crystal	symmetry	case	method	remark	formation enthalpy [eV]
Sn3GeS2Se6	P3m1, trigonal	neutral vacant Se site (site 6 of 6), 36-atom cell, μ_i = μ_i(pure element)	r2SCAN+rVV10	doubtful: it includes the strain energy of another functional's geometry	0.5
In4NPAs2	Pmm2, orthorhombic	neutral P antisite on the As site, 32-atom cell, μ_i = μ_i(pure element)	hybrid DFT (HSE06)	doubtful: it includes the strain energy of another functional's geometry	0.0
MgCd3SeTe3	Amm2	neutral Se vacancy, 32-atom cell, from the pure elements	PBEsol+D3(BJ)	doubtful: it includes the strain energy of another functional's geometry	3.2
Zr-Ni-Al compound ZrNi5Al4	P4/mmm, tetragonal	neutral vacant Zr site, 40-atom cell, μ_i = μ_i(pure element)	PET-OMat-S (machine-learned potential)	-	2.4